DFT results

Formula & Symmetry & Case & Functional & Remark & Result \\
\hline
3R-MoSe2 & R3m & sheet, 2 layers & rev-vdW-DF2 & - & hole conductivity effective mass (directional harmonic mean) 1.538 m₀ \\
beta-lead(II) oxide & - & - & PBE+D3 & - & hole conductivity effective mass (directional harmonic mean) 2.411 m₀ \\
SnPtS4 & C2/m & - & LDA & doubtful: the gap is so narrow that the bands may be inverted & hole conductivity effective mass (directional harmonic mean) 0.438 m₀ \\
ordered Al$_{0.25}$Ga$_{0.75}$Te$_{0.375}$Se$_{0.375}$S$_{0.25}$ & Pm & - & PBE+D3(BJ) & - & hole conductivity effective mass (directional harmonic mean) 0.264 m₀; alloy formation enthalpy from the Pm parent compounds Ga$_8$Te$_3$Se$_3$S$_2$ and Al$_8$Te$_3$Se$_3$S$_2$ 1.377 meV per atom \\
ordered Sc$_{0.4}$In$_{0.2}$Al$_{0.2}$Ga$_{0.2}$N & C2/m & - & PBE & - & hole conductivity effective mass (directional harmonic mean) 0.685 m₀ \\
ordered Mg$_{0.5}$Zn$_{0.5}$Cl$_2$ & P2/m & 2D form, 1 layer & PBE+D3(BJ) & doubtful & hole conductivity effective mass (directional harmonic mean) 1.114 m₀ \\
HfZrO4 & I41/a & - & PBE & doubtful & hole conductivity effective mass (directional harmonic mean) 1.587 m₀ \\
ScInN2 & Pmmn & - & PBE & doubtful & hole conductivity effective mass (directional harmonic mean) 0.590 m₀ \\
ordered K$_{0.25}$Na$_{0.75}$Ta$_{0.5}$Nb$_{0.5}$O$_3$ & P$\bar{4}$m2 & - & PBE & doubtful & hole conductivity effective mass (directional harmonic mean) 1.628 m₀ \\
Na2TaNbO6 & C2 & - & PBEsol & - & hole conductivity effective mass (directional harmonic mean) 2.463 m₀ \\
ordered W$_{0.5}$Mo$_{0.5}$Te$_2$ & Cm & - & GLLB-SC & - & hole conductivity effective mass (directional harmonic mean) 1.480 m₀ \\
GaAl$_4$InN$_6$ & Cm & - & optB86b-vdW & - & hole conductivity effective mass (directional harmonic mean) 0.903 m₀ \\